AlSc (space group Pm-3m, #221), vacancy-assisted Fe migration, on Sc's site, paired with a vacancy of Sc
functional: optB86b-vdW on r²SCAN geometries
remark: not checked against measurements; may not be converged with the cell's size
impurity–vacancy binding energy (positive if attractive): 0.19 eV